First-principles data

[r²SCAN] KLiZnTe2 in I-4m2, (100) face, 17.3-Å-thick slab: specific surface energy = 0.39 J/m^2